Simulation summary

[DFT-LDA] Ge2Al2Te5 (P-3m1), -2.4% biaxial strain in the (0001) plane: atomic volume = 25.1 A^3/atom
[PW91] ZrGeN2 (R-3m) (remark: doubtful: the gap is so narrow that the bands may be crossed or inverted): calculated minimum direct band gap = 1.115 eV
[DFT-LDA] BiSbSe2Te (R3m) (remark: doubtful: the gap is so narrow that the bands may be inverted): harmonic average of the effective mass of holes over crystal directions = 0.089 mₑ
[DFT (PBEsol)] FePt2Mn (Pmmm), uniaxially strained by -3% along [010]: largest Pt–ligand distance in the first coordination shell = 2.785 Å, avg. transverse strain εT = 1.214 %
[DFT-LDA] Hf2Sn2PtTe10 (P3m1): mean density of states in a window of roughly ±0.4 eV centred on EF = 0.399 states/eV per atom
[DFT (PBEsol)] ordered Sn0.25Ge0.75S0.25Se0.75 (Pmm2), +1.5% [001] uniaxial strain, lateral dimensions fixed: mean nearest-neighbour distance = 2.665 Å, minimum first-shell distance around Se = 2.630 Å, largest Se–ligand distance in the first coordination shell = 3.132 Å
[r2SCAN meta-GGA] Ni3GeSi2 (Pm), +1% uniaxial strain along [001]: atomic volume = 11.9 A^3/atom
[GFN1-xTB (tight binding)] ordered MoS0.25Se1.75 (P3m1): CBM effective mass = 0.79 mₑ